Simulation summary

When tetragonal Pt5W in No. 123 (at 5 GPa) is calculated with PBEsol, the DOS within ~0.2 eV of EF is 1.169 states/eV per atom.